[r2SCAN meta-GGA] Rh6In3Sn2B2 (P-62m): unscreened Drude ħω_p = 3.52 eV, smallest principal Drude plasma energy ħω_p = 3.15 eV, lowest volume plasmon energy E_p = 13.34 eV, plasmonic figure of merit −ε′/ε″ at 633 nm = 0.07, solar absorptivity of the opaque material = 44 %, light transmittance τ_v of a 10 nm layer = 31 %
[r2SCAN meta-GGA] Y6Mg23Ga (Fm-3m): unscreened Drude ħω_p = 2.50 eV, lowest volume plasmon energy E_p = 11.41 eV, plasmonic figure of merit −ε′/ε″ at 633 nm = 0.43, solar absorptivity of the opaque material = 30 %, light transmittance τ_v of a 10 nm layer = 21 %, mean imaginary part of the interband dielectric function from 800 to 2500 nm = 57
[r2SCAN meta-GGA] La3Pt4Ga2 (C2/m): unscreened Drude ħω_p = 3.48 eV, smallest principal Drude plasma energy ħω_p = 2.74 eV, lowest volume plasmon energy E_p = 13.00 eV, plasmonic figure of merit −ε′/ε″ at 633 nm = 0.18, solar absorptivity of the opaque material = 43 %, light transmittance τ_v of a 10 nm layer = 36 %
[r2SCAN meta-GGA] YScCu3 (Cmcm): unscreened Drude ħω_p = 4.03 eV, smallest principal Drude plasma energy ħω_p = 3.10 eV, lowest volume plasmon energy E_p = 12.74 eV, plasmonic figure of merit −ε′/ε″ at 633 nm = 1.3, solar absorptivity of the opaque material = 31 %, light transmittance τ_v of a 10 nm layer = 46 %
[r2SCAN meta-GGA] CaRhPdIn (F-43m): unscreened Drude ħω_p = 4.67 eV, lowest volume plasmon energy E_p = 7.48 eV, plasmonic figure of merit −ε′/ε″ at 633 nm = 0.25, solar absorptivity of the opaque material = 37 %, light transmittance τ_v of a 10 nm layer = 30 %, mean imaginary part of the interband dielectric function from 800 to 2500 nm = 29
[r2SCAN meta-GGA] Ru2FeSn (Fm-3m): unscreened Drude ħω_p = 4.82 eV, lowest volume plasmon energy E_p = 9.03 eV, solar absorptivity of the opaque material = 45 %, light transmittance τ_v of a 10 nm layer = 14 %, mean imaginary part of the interband dielectric function from 800 to 2500 nm = 14
[r2SCAN meta-GGA] Sc3ZrZn2 (P4/mmm): unscreened Drude ħω_p = 3.33 eV, smallest principal Drude plasma energy ħω_p = 2.36 eV, lowest volume plasmon energy E_p = 13.86 eV, solar absorptivity of the opaque material = 45 %, light transmittance τ_v of a 10 nm layer = 29 %, spectral extent of optical hyperbolicity = 0.00 eV
[r2SCAN meta-GGA] CaLaPdSi3 (Fmmm): unscreened Drude ħω_p = 1.91 eV, smallest principal Drude plasma energy ħω_p = 1.58 eV, lowest volume plasmon energy E_p = 14.02 eV, solar absorptivity of the opaque material = 53 %, light transmittance τ_v of a 10 nm layer = 25 %, spectral extent of optical hyperbolicity = 0.00 eV
[r2SCAN meta-GGA] Ba3Ag2Au4 (C2/m): unscreened Drude ħω_p = 3.73 eV, smallest principal Drude plasma energy ħω_p = 2.91 eV, lowest volume plasmon energy E_p = 7.27 eV, plasmonic figure of merit −ε′/ε″ at 633 nm = 0.27, solar absorptivity of the opaque material = 50 %, light transmittance τ_v of a 10 nm layer = 40 %
[r2SCAN meta-GGA] WNiIr (Imm2): unscreened Drude ħω_p = 5.36 eV, smallest principal Drude plasma energy ħω_p = 3.22 eV, solar absorptivity of the opaque material = 38 %, light transmittance τ_v of a 10 nm layer = 13 %, spectral extent of optical hyperbolicity = 0.00 eV, mean imaginary part of the interband dielectric function from 800 to 2500 nm = 37
[r2SCAN meta-GGA] Sr2Rh4ZnSb3 (P-4m2): unscreened Drude ħω_p = 3.56 eV, smallest principal Drude plasma energy ħω_p = 3.21 eV, lowest volume plasmon energy E_p = 13.40 eV, plasmonic figure of merit −ε′/ε″ at 633 nm = 0.06, solar absorptivity of the opaque material = 43 %, light transmittance τ_v of a 10 nm layer = 33 %
[r2SCAN meta-GGA] La3Pd2Ge7 (P2/m): unscreened Drude ħω_p = 3.37 eV, smallest principal Drude plasma energy ħω_p = 2.55 eV, lowest volume plasmon energy E_p = 14.14 eV, plasmonic figure of merit −ε′/ε″ at 633 nm = 0.15, solar absorptivity of the opaque material = 39 %, light transmittance τ_v of a 10 nm layer = 21 %
[r2SCAN meta-GGA] LaZrP2 (R-3m): unscreened Drude ħω_p = 4.53 eV, smallest principal Drude plasma energy ħω_p = 4.34 eV, lowest volume plasmon energy E_p = 16.19 eV, solar absorptivity of the opaque material = 57 %, light transmittance τ_v of a 10 nm layer = 38 %, spectral extent of optical hyperbolicity = 0.00 eV
[r2SCAN meta-GGA] MnCoP (Pnma): unscreened Drude ħω_p = 2.14 eV, smallest principal Drude plasma energy ħω_p = 2.06 eV, lowest volume plasmon energy E_p = 22.67 eV, solar absorptivity of the opaque material = 46 %, light transmittance τ_v of a 10 nm layer = 21 %, spectral extent of optical hyperbolicity = 0.00 eV
[r2SCAN meta-GGA] MgZr4SnC2 (P-6m2): unscreened Drude ħω_p = 3.57 eV, smallest principal Drude plasma energy ħω_p = 1.61 eV, lowest volume plasmon energy E_p = 15.97 eV, plasmonic figure of merit −ε′/ε″ at 633 nm = 0.09, solar absorptivity of the opaque material = 47 %, light transmittance τ_v of a 10 nm layer = 33 %
[r2SCAN meta-GGA] BaRu2BP (I4mm): unscreened Drude ħω_p = 2.67 eV, smallest principal Drude plasma energy ħω_p = 2.05 eV, lowest volume plasmon energy E_p = 12.63 eV, solar absorptivity of the opaque material = 57 %, light transmittance τ_v of a 10 nm layer = 38 %, spectral extent of optical hyperbolicity = 0.00 eV
[r2SCAN meta-GGA] Ca5LaGa6 (Cmmm): unscreened Drude ħω_p = 4.76 eV, smallest principal Drude plasma energy ħω_p = 4.30 eV, lowest volume plasmon energy E_p = 11.28 eV, plasmonic figure of merit −ε′/ε″ at 633 nm = 0.53, solar absorptivity of the opaque material = 35 %, light transmittance τ_v of a 10 nm layer = 29 %
[r2SCAN+rVV10] Y6Sb3As2Te (C2/m): unscreened Drude ħω_p = 3.09 eV, smallest principal Drude plasma energy ħω_p = 2.92 eV, lowest volume plasmon energy E_p = 0.83 eV, above-plasmon transparency window width = 0.19 eV, solar absorptivity of the opaque material = 63 %, light transmittance τ_v of a 10 nm layer = 38 %
[r2SCAN meta-GGA] Cu8Al2Si (C2/m): unscreened Drude ħω_p = 7.23 eV, smallest principal Drude plasma energy ħω_p = 6.81 eV, lowest volume plasmon energy E_p = 17.54 eV, plasmonic figure of merit −ε′/ε″ at 633 nm = 0.66, solar absorptivity of the opaque material = 27 %, light transmittance τ_v of a 10 nm layer = 31 %
[r2SCAN meta-GGA] Sc2InSn2 (P4/mbm): unscreened Drude ħω_p = 3.37 eV, smallest principal Drude plasma energy ħω_p = 2.98 eV, lowest volume plasmon energy E_p = 13.52 eV, solar absorptivity of the opaque material = 42 %, light transmittance τ_v of a 10 nm layer = 17 %, spectral extent of optical hyperbolicity = 0.00 eV
[r2SCAN meta-GGA] ScHf3Zr4N8 (R-3m): unscreened Drude ħω_p = 6.99 eV, smallest principal Drude plasma energy ħω_p = 6.28 eV, lowest volume plasmon energy E_p = 3.10 eV, above-plasmon transparency window width = 0.08 eV, plasmonic figure of merit −ε′/ε″ at 633 nm = 6.6, solar absorptivity of the opaque material = 14 %
[r2SCAN meta-GGA] Pt3Cu3Zn2 (Pmmm): unscreened Drude ħω_p = 6.12 eV, smallest principal Drude plasma energy ħω_p = 5.53 eV, plasmonic figure of merit −ε′/ε″ at 633 nm = 0.41, solar absorptivity of the opaque material = 33 %, light transmittance τ_v of a 10 nm layer = 25 %, spectral extent of optical hyperbolicity = 0.00 eV
[r2SCAN meta-GGA] La4IrIn2 (C2/m): unscreened Drude ħω_p = 2.46 eV, smallest principal Drude plasma energy ħω_p = 2.16 eV, lowest volume plasmon energy E_p = 11.12 eV, plasmonic figure of merit −ε′/ε″ at 633 nm = 0.09, solar absorptivity of the opaque material = 44 %, light transmittance τ_v of a 10 nm layer = 31 %
[r2SCAN meta-GGA] La4Ni2Zn3 (C2/m): unscreened Drude ħω_p = 2.78 eV, smallest principal Drude plasma energy ħω_p = 2.65 eV, lowest volume plasmon energy E_p = 11.89 eV, plasmonic figure of merit −ε′/ε″ at 633 nm = 0.24, solar absorptivity of the opaque material = 37 %, light transmittance τ_v of a 10 nm layer = 23 %
[r2SCAN meta-GGA] beta-dysprosium dihydride: unscreened Drude ħω_p = 4.84 eV, lowest volume plasmon energy E_p = 1.72 eV, interband absorption onset energy = 2.16 eV, above-plasmon transparency window width = 0.44 eV, solar absorptivity of the opaque material = 48 %, light transmittance τ_v of a 10 nm layer = 76 %
[r2SCAN meta-GGA] Au2Bi (I4/mmm): unscreened Drude ħω_p = 6.84 eV, smallest principal Drude plasma energy ħω_p = 6.64 eV, lowest volume plasmon energy E_p = 10.63 eV, plasmonic figure of merit −ε′/ε″ at 633 nm = 0.47, solar absorptivity of the opaque material = 28 %, light transmittance τ_v of a 10 nm layer = 12 %
[r2SCAN meta-GGA] SrMg22Zn6 (Fm-3m): unscreened Drude ħω_p = 4.72 eV, lowest volume plasmon energy E_p = 10.94 eV, plasmonic figure of merit −ε′/ε″ at 633 nm = 1.4, solar absorptivity of the opaque material = 18 %, light transmittance τ_v of a 10 nm layer = 22 %, mean imaginary part of the interband dielectric function from 800 to 2500 nm = 56
[r2SCAN meta-GGA] Hf3Zr3ZnBi2 (P-62m): unscreened Drude ħω_p = 2.52 eV, smallest principal Drude plasma energy ħω_p = 1.55 eV, lowest volume plasmon energy E_p = 16.90 eV, solar absorptivity of the opaque material = 48 %, light transmittance τ_v of a 10 nm layer = 23 %, spectral extent of optical hyperbolicity = 0.00 eV
[r2SCAN meta-GGA] ordered LaPd2Ga0.5Al1.5 (P-4m2): unscreened Drude ħω_p = 4.30 eV, smallest principal Drude plasma energy ħω_p = 2.60 eV, lowest volume plasmon energy E_p = 12.23 eV, plasmonic figure of merit −ε′/ε″ at 633 nm = 0.76, solar absorptivity of the opaque material = 33 %, light transmittance τ_v of a 10 nm layer = 37 %
[r2SCAN meta-GGA] NbRhAuZn (P4mm): unscreened Drude ħω_p = 5.26 eV, smallest principal Drude plasma energy ħω_p = 4.64 eV, lowest volume plasmon energy E_p = 11.83 eV, plasmonic figure of merit −ε′/ε″ at 633 nm = 0.27, solar absorptivity of the opaque material = 36 %, light transmittance τ_v of a 10 nm layer = 22 %
[r2SCAN meta-GGA] GdNi4B (P6/mmm): unscreened Drude ħω_p = 3.55 eV, smallest principal Drude plasma energy ħω_p = 2.75 eV, lowest volume plasmon energy E_p = 14.69 eV, plasmonic figure of merit −ε′/ε″ at 633 nm = 0.19, solar absorptivity of the opaque material = 38 %, light transmittance τ_v of a 10 nm layer = 21 %
[r2SCAN meta-GGA] Mg4Pd3Pt (R-3m): unscreened Drude ħω_p = 6.50 eV, smallest principal Drude plasma energy ħω_p = 6.43 eV, lowest volume plasmon energy E_p = 15.07 eV, plasmonic figure of merit −ε′/ε″ at 633 nm = 1.1, solar absorptivity of the opaque material = 25 %, light transmittance τ_v of a 10 nm layer = 38 %